Computed values

compound  space group  system  theory  remark  calculated E_gap [eV]  measured
Tl3BiSe4  I4/mmm  -  OFR2  -  0.00  -
tetragonal MgSe  #136  (100) plane strained biaxially by +1.6%  GW (G₀W₀@HSE06)  -  4.43  unstrained MgSe (zinc blende, F-43m): band gap 4.05 eV (300 K)
cubic CdLa2Si  #225  -  hybrid DFT (HSE06)  -  0.00  -
hexagonal SnHfCu  #186  using the CuTiSn cell parameters  hybrid DFT (HSE06)  -  0.00  -
monoclinic TiHf2Te6  #12  -  HSE12  -  0.00  -
orthorhombic CsBrF2  #58  (010)-plane biaxial strain: +1.5%, cell clamped out of plane  DFT (PBEsol)  -  3.42  -
VCo3Al2  P4/mmm  +2.4% uniaxial strain along [001]  HISS  -  0.00  -
Ge4SF6  R3  at 6 GPa  PBEsol+D3(BJ)  -  2.32  -
orthorhombic Ga2Zr2La  #69  -  hybrid DFT (HSE06)  -  0.00  -
CdZn5Te6  R3m  -  DFT (PBEsol)  -  0.93  -
In3Al2AsSb4  R3m  on the lattice of In3Ga2AsSb4  hybrid DFT (HSE06)  -  0.27  -
monoclinic GaYN2  #10  -  r²SCAN0  -  3.09  -
monoclinic TaCa4SbN6  #5  -  EV93  -  1.73  -
monoclinic Ag2PtNiO4  #10  uniaxial strain ε = +1.5% along [010]  DFT (PBEsol)  doubtful: the gap is so narrow that the bands may be crossed or inverted  0.12  -
monoclinic SnGe2S6  #15  -  hybrid DFT (HSE06)  -  2.93  -
half-Heusler FeVSb  -  -  GW (G₀W₀@PBEsol)  -  0.45  -
rhombohedral In5As4Sb  #160  -  hybrid DFT (HSE06)  -  0.00  -
Ru7Al2  P-3m1  on the lattice of Fe7Al2  DFT (r2SCAN)  -  0.00  -
GaAl2As2Sb  P3m1  -  hybrid DFT (HSE06)  -  0.65  -
F  R-3m  -  DFT-LDA  -  2.38  -
tetragonal PtTe3  #123  -  SCAN  -  0.00  -
tetragonal Na2KCsTe2  #99  (110) plane strained biaxially by -1.2%  hybrid DFT (HSE06)  -  2.70  -
orthorhombic Cu3WMo2Ti3Hf3  #44  -  hybrid DFT (HSE06)  -  0.00  -
Ag3Zn2Al  Cmmm  -  HSE03  -  0.00  -
trigonal Cd3Se2Te  #156  -  sX-LDA  -  0.72  -
monoclinic AlYO3  #11  -  hybrid DFT (HSE06)  -  6.01  -
tetragonal Ni2Si  #129  -  r²SCAN+SOC  -  0.00  Ni2Si (Pnma): band gap 0 eV (metallic, no gap)
CaAg2SiS4  I-42m  -  vdW-DF-C09  doubtful: it relaxed to a cell whose proportions differ from the given one's by over 8%  1.78  -
HgZn5Se6  C222  -  hybrid DFT (HSE06)  -  1.83  -
Mg2SeS  P3m1  4 + 4 superlattice  DD-PBE0  -  4.22  -
TiCuB  Cmcm  -2.25% biaxial strain in the (001) plane  hybrid DFT (HSE06)  -  0.00  -
tetragonal W5Ta3  #119  -  DFT (PBEsol)  -  0.00  -